Simulation summary

barium iridium silicide BaIr₂Si₂ (Fddd) by r2SCAN meta-GGA → ε2 at 3 eV excluding the intraband (Drude) term 9.3, ε2 at 5 eV excluding the intraband (Drude) term 7.0